Simulation summary

[HSE12s] ScInS3, La substituting for Sc in a sheet, 1 in 4 (remark: doubtful): ionization potential (IP) = 7.1 eV
[GGA-PBEsol] HfTi3Bi2P2 [P3m1]: elastic stiffness coefficient c33 = 182.6 GPa, elastic stiffness coefficient c44 = 106.3 GPa, ν_H = 0.258, speed of sound (longitudinal, polycrystalline) = 4.820 km/s, aggregate shear-wave velocity V_S = 2.752 km/s, θ_D from the mean sound velocity = 341.9 K
[HSE] MnCoSn4 [I422], (100) surface, 6.4 Å film (remark: doubtful: it includes the strain energy of another functional's geometry): surface formation energy = 0.8 J m-2
[PBEsol+DMFT] K2NiCl5 [I4mm, tetragonal]: largest paramagnetic-state d-shell local moment at long times = 1.025 Bohr magnetons, maximum short-time (τ = 0) d-shell moment = 1.390 Bohr magnetons
[HSE] CaZr4Zn5 [P4/mmm, tetragonal] (remark: doubtful: it includes the strain energy of another functional's geometry): formation energy from the elements = -0.3 eV/atom
[WC] Y2PdAg [P4/mmm], neutral Y interstitial, 32-atom cell, from the pure elements (remark: doubtful: it includes the strain energy of another functional's geometry): formation energy = 3.1 eV
[r²SCAN] Co3Cu3S8 [R-3m, rhombohedral], neutral copper antisite on the cobalt site (CuCo), 28-atom cell: near-Fermi-level density of states (DOS, window half-width ≈ 0.4 eV) = 0.559 states/eV per atom
[r²SCAN+D3(BJ)] HfSnSe2Te2 [P3m1, trigonal], antimony substituting for tellurium (SbTe) (next to 3 Hf), 1 in 8: near-Fermi-level density of states (DOS, window half-width ≈ 0.4 eV) = 0.293 states/eV per atom
[r²SCAN] CdZnSSe [Pm, monoclinic], (010) surface plane, 14.1 Å film: nearest-neighbor distance averaged over all atoms = 2.400 Å, distance between the top and bottom atomic planes of the slab = 12.48 Å, shortest interatomic contact = 2.251 Å
[DFT-LDA] ordered Hf0.5Ti0.5Au [C2/m, monoclinic]: near-Fermi-level density of states (DOS, window half-width ≈ 0.4 eV) = 1.058 states/eV per atom, spin polarisation near the Fermi level = 8.16 %, largest on-site spin moment = 0.697 Bohr magnetons
[GGA-PBEsol] Ba2TaN3 [C2/c, monoclinic], (001) surface plane, 19.7 Å film: electron affinity = 1.9 eV
[HSE] copper(II) pyrovanadate [Fdd2, orthorhombic], (010) surface plane, 10.2 Å film (remark: not the ground state): ionization potential (IP) = 7.9 eV
[SOGGA11] La3PdCu3 [C2, monoclinic]: near-Fermi-level density of states (DOS, window half-width ≈ 0.4 eV) = 0.848 states/eV per atom
[vdW-DF2] Ba4Mg5Y, (110) surface slab, about 12 Å thick (on the ordered crystal's own axes), with Ca for the outermost Ba: vacuum work function = 3.2 eV
[r²SCAN+SOC] MgLa3O [Pm-3m, cubic], neutral lanthanum monovacancy (VLa), 40-atom cell, from the pure elements (remark: doubtful: it includes the strain energy of another functional's geometry): formation energy = 1.7 eV
[PET-OMAD-S (machine-learned potential)] Y5PdIn4 [P4/mmm, tetragonal], (110) surface plane, 5.0 Å film: surface formation energy = 0.9 J m-2